DFT results

When a surface Hf atom (bonded to 6 O, and to Cl of the adsorbate; 1.6 Å below the adsorbate-free surface's top heavy atom; one of 2 alike) beside intact adsorbed SOCl2 on hydroxylated monoclinic HfO₂ (1̄11) facet with 2.3 terminal OH and 2.3 μ-OH groups per nm² (areal coverage of 0.76 per square nanometer) is calculated with r2SCAN ΔSCF on r2SCAN+rVV10 geometries (remark: its lab check passed, but had no case like this; partly dissociated, with a bond stretched by over 18%; its calibration, in a metal, may not carry over; at best metastable, as a reacted form is lower; less sure for a transition metal in a compound), the Hf 4f7/2 BE (vs. E_vac of the adsorbate-free surface, one-point calibration to experiment) is 21.52 eV.